Calculated properties

## gas-phase association complex of HfI4 and B(OH)(OSiH3)2 preceding formation of Hf(OB(OSiH3)2)I3 with loss of HI, singlet; second reactant: a molecular model of boron's hydroxyl; surface modeled: silica
ωB97M-V//ωB97X-D3(BJ) results
remark: not checked against measurements
enthalpy at 298 K relative to the separated reactants: -62.5 kJ/mol

## reactant complex (RC) for the ligand-exchange reaction MoF6 + AlCl3 → MoClF5 + AlCl2F in the gas phase, multiplicity: singlet
PBE0-D3(BJ)//ωB97X-D3(BJ) results
remark: not checked against measurements
enthalpy at 298 K relative to the separated reactants: -39.8 kJ/mol

## reactant complex (RC) of the oxidative addition RhCl(CO)(g) + CH3OH(g) → RhH(CH3O)Cl(CO)(g), triplet state
r2SCAN-D4//ωB97X-D3(BJ) results
remark: not checked against measurements
enthalpy at 298 K relative to the separated reactants: -73.0 kJ/mol

## reactant complex (RC) for the ligand-exchange reaction Al(CH3)2Cl + AlH3 → AlH(CH3)Cl + AlH2(CH3) in the gas phase, multiplicity: singlet
r2SCAN-D4//ωB97X-D3(BJ) results
remark: not checked against measurements
enthalpy at 298 K relative to the separated reactants: -140.2 kJ/mol